Density: theory against experiment

Pu3Zn22 (I41/amd). Calculations give 9.01 g/cm³ with r2SCAN. In the lab it is 8.71 g/cm³ (X-ray density, X-ray diffraction).

Na2LiAlH6 (Fm-3m). Calculations give 1.49 g/cm³ with r2SCAN+rVV10, 1.479 g/cm³ with PBEsol, 1.47 g/cm³ with HSE06, 1.47 g/cm³ with r2SCAN and 1.44 g/cm³ with PBE. In the lab it is 1.405 g/cm³.

vysotskite (PdS). Calculations give 6.822 g/cm³ with PBEsol, 6.51 g/cm³ with PBE, 6.68 g/cm³ with HSE06, 6.69 g/cm³ with r2SCAN+rVV10 and 6.61 g/cm³ with r2SCAN. In the lab it is 6.6 g/cm³ (tetragonal, 298.15 K), 6.731 g/cm³ (vysotskite, from unit cell) and 6.7 g/cm³ (300 K).

body-centered cubic Ra. Calculations give 5.17 g/cm³ with r2SCAN. Experiment gives 5.5 g/cm³ (bcc, 293 K) and 5.501 g/cm³.